First-principles data

crystal	symmetry	functional	remark	highest zone-center phonon [cm⁻¹]
C2 Hf1 Nb1	Pmmn, orthorhombic	SevenNet-l3i5 (machine-learned potential)	without LO-TO splitting	650
IrSbS	Pmn21	LDA	without LO-TO splitting	367
C3 Ta2 V1	P-3m1, trigonal	MACE-MPA-0 (machine-learned potential)	without LO-TO splitting	634
MgFeO2	R-3m	MACE-MPA-0 (machine-learned potential)	without LO-TO splitting	499
Pt3 Se4 Te2	C2/m, monoclinic	PET-OMAD-S (machine-learned potential)	doubtful: it relaxed to a cell whose proportions differ from the given one's by over 8%; without LO-TO splitting	209
Ge1 Si1 W1	Cm, monoclinic	PET-OMat-S (machine-learned potential)	without LO-TO splitting	376
Co1 Ni1 Pd1	I4mm, tetragonal	EAM (force field)	without LO-TO splitting	255
ordered Hf0.5Ti0.5C	P4/mmm, tetragonal	GGA-PBEsol	without LO-TO splitting	661
Ni1 Ru1 Ta4	I422, tetragonal	MACE-MPA-0 (machine-learned potential)	without LO-TO splitting	227
Mo1 N1 Ti1	I41md, tetragonal	PET-OMat-S (machine-learned potential)	without LO-TO splitting	612
ordered SnSe0.2Te0.8	R-3m, rhombohedral	PET-OMat-S (machine-learned potential)	without LO-TO splitting	146
C1 Nb2 O1	R-3m, rhombohedral	MACE-MPA-0 (machine-learned potential)	without LO-TO splitting	440